Simulation summary

IrAu₂Zn₅ (#12), neutral vacant Zn site (Va_Zn) (next to 4 Ir and 8 Zn), calculated in a cell of 32 atoms by r2SCAN → average DOS within approximately ±0.4 eV of the Fermi level 0.256 states/eV per atom
ScNi₄As₂ (#136) by HSE12 → average DOS within approximately ±0.4 eV of the Fermi level 0.431 states/eV per atom
Au2Ag (Pnma) by HSE06 → average DOS within approximately ±0.4 eV of the Fermi level 0.230 states/eV per atom
Pd5Ni (R32), Co substituting for Pd (next to 3 Ni and 9 Pd), 1 in 20 by PBEsol → average DOS within approximately ±0.4 eV of the Fermi level 1.602 states/eV per atom, spin polarisation of the electronic states near the Fermi level -44.32 %, net spin magnetisation per cell 11.78 μ_B, largest on-site spin moment 2.195 μ_B
InGa₂NAs₂ (#44), Si at the Ga position (Si_Ga) (next to 4 As), 10% Si substitution by LDA → average DOS within approximately ±0.4 eV of the Fermi level 0.129 states/eV per atom
YSc₇ (#225), neutral O at an interstitial site (Oᵢ), calculated in a cell of 32 atoms by LDA → average DOS within approximately ±0.4 eV of the Fermi level 1.787 states/eV per atom
Rh₃Ga₂Al₂ (#166), Sn at the Al position (Sn_Al), 1-in-8 replacement by HSE06 → average DOS within approximately ±0.4 eV of the Fermi level 0.330 states/eV per atom
ordered Sn₀.₁₂₅Ge₀.₈₇₅ (#146), neutral vacant Ge site (Va_Ge) (site 2 of 3), calculated in a cell of 32 atoms by GFN1-xTB (tight binding) → average DOS within approximately ±0.4 eV of the Fermi level 0.359 states/eV per atom
Hf₂TiSiGe (#26) by r2SCAN → average DOS within approximately ±0.4 eV of the Fermi level 0.711 states/eV per atom, Voigt–Reuss–Hill shear modulus 103.5 GPa, Young's modulus (Voigt–Reuss–Hill average) 252.4 GPa, ΔH_mix relative to Hf₂TiSi₂ (P4/mbm) and Hf₂TiGe₂ (P4/mbm) 1.160 meV per atom, polycrystalline Poisson's ratio ν (Hill average) 0.219, polycrystalline P-wave velocity 5.476 km/s
Sc6Pd5In (C2/m) by r2SCAN+SOC → average DOS within approximately ±0.4 eV of the Fermi level 0.652 states/eV per atom
Ru5Si3 (Pbam), Sb substituting for Si (8-fold site), 1 in 12 by r2SCAN → average DOS within approximately ±0.4 eV of the Fermi level 0.703 states/eV per atom
Hf₃SnSe₆Te₂, Br at the Te position (Br_Te) (next to 3 Hf) in a sheet, 1-in-6 replacement by GAM → average DOS within approximately ±0.4 eV of the Fermi level 0.155 states/eV per atom
Sc6IrSb2 (P31m), neutral Sb-on-Sc antisite (11-fold site), 27-atom cell by r2SCAN+SOC → average DOS within approximately ±0.4 eV of the Fermi level 0.833 states/eV per atom
NaGaTe2 (C2/m) by WC → average DOS within approximately ±0.4 eV of the Fermi level 0.377 states/eV per atom
Pt2Pd (I4/mmm), neutral Pt vacancy, 27-atom cell by r2SCAN → average DOS within approximately ±0.4 eV of the Fermi level 1.434 states/eV per atom
Y₂Nb₂C₃ (#2), neutral vacant C site (Va_C) (next to 3 Nb and 3 Y), calculated in a cell of 35 atoms by PBEsol → average DOS within approximately ±0.4 eV of the Fermi level 0.529 states/eV per atom
Nb₂TiVO₈ (#44) by r2SCAN → average DOS within approximately ±0.4 eV of the Fermi level 0.336 states/eV per atom, spin polarisation of the electronic states near the Fermi level 70.37 %, largest on-site spin moment 1.867 μ_B
Co₅PtNi₂ (#8) by HSE06 → average DOS within approximately ±0.4 eV of the Fermi level 0.323 states/eV per atom, spin polarisation of the electronic states near the Fermi level -34.44 %, largest on-site spin moment 2.162 μ_B
Hf2Ir2CoNiAl2 (P-4m2) by r2SCAN → average DOS within approximately ±0.4 eV of the Fermi level 0.406 states/eV per atom, spin polarisation of the electronic states near the Fermi level 27.66 %, largest on-site spin moment 1.397 μ_B
Sc4PSe2S (P2/m), neutral S interstitial, 32-atom cell by vdW-DF-cx → average DOS within approximately ±0.4 eV of the Fermi level 0.434 states/eV per atom
Sr2Pt2Sn (P-1), Zr substituting for Sr, 1 in 12 by PBEsol → average DOS within approximately ±0.4 eV of the Fermi level 0.528 states/eV per atom
ordered Zr₁.₅Ti₀.₅Ta₃Si₄ (#1) by HSE06 → average DOS within approximately ±0.4 eV of the Fermi level 0.287 states/eV per atom, ΔH_mix relative to Ti₂Ta₃Si₄ (P21/c) and Zr₂Ta₃Si₄ (P21/c) 2.837 meV per atom
Ti3C2Si (P63/mmc) by rMS-RPBEl → average DOS within approximately ±0.4 eV of the Fermi level 0.296 states/eV per atom
D022 TaPd₃ (#139), Ag at the Pd position (Ag_Pd) (site 2 of 2), 1-in-27 replacement by HSE06 → average DOS within approximately ±0.4 eV of the Fermi level 0.280 states/eV per atom
Ti₂Ag (#139) by OFR2 → average DOS within approximately ±0.4 eV of the Fermi level 0.781 states/eV per atom
ThIrAl (#157), Ni at the Ir position (Ni_Ir) (next to 3 Al and 6 Th), 1-in-9 replacement by LDA → average DOS within approximately ±0.4 eV of the Fermi level 0.639 states/eV per atom
La₂AgZn₄Ge₃ (#115), neutral Zn antisite on the La site (Zn_La), calculated in a cell of 30 atoms by PBEsol → average DOS within approximately ±0.4 eV of the Fermi level 0.292 states/eV per atom
La₂NiCuGe₄ (#5), Pb at the Ge position (Pb_Ge) (site 2 of 4), 1-in-16 replacement by HSE06 → average DOS within approximately ±0.4 eV of the Fermi level 0.263 states/eV per atom
MgPd2Ga (Fm-3m), neutral Ga-on-Mg antisite, 32-atom cell by LAK → average DOS within approximately ±0.4 eV of the Fermi level 0.361 states/eV per atom
B2 TiRu, Pb at the Ru position (Pb_Ru), 25% Pb substitution by r2SCAN → average DOS within approximately ±0.4 eV of the Fermi level 0.826 states/eV per atom
FeCoB2 (Amm2) by r2SCAN (remark: doubtful) → average DOS within approximately ±0.4 eV of the Fermi level 0.427 states/eV per atom, spin polarisation of the electronic states near the Fermi level 10.41 %, largest on-site spin moment 1.344 μ_B
CrZn₆ (#139), Cd at the Zn position (Cd_Zn) (site 1 of 2), 1-in-24 replacement by HSE06 → average DOS within approximately ±0.4 eV of the Fermi level 0.272 states/eV per atom, spin polarisation of the electronic states near the Fermi level -1.97 %, net spin magnetisation per cell 0.184 μ_B, largest on-site spin moment 3.440 μ_B